DFT results

## UNiSb2 (space group P4/nmm)
PET-OMat-S (machine-learned potential) results
remark: not the ground state; without LO-TO splitting
top zone-centre optical mode: 194 1/cm

## PbBa (space group P-1), constrained to the BaGa lattice
DFT-HSE06 results
theoretical energy gap: 0.00 eV